Calculated properties

formula; space group; case; functional; E(compound) − E(competing-phase mixture) in BEEF-vdW [meV atom⁻¹]
LuAM; P2₁/c; compare: mixture; BEEF-vdW against the same mixture relaxed again; 22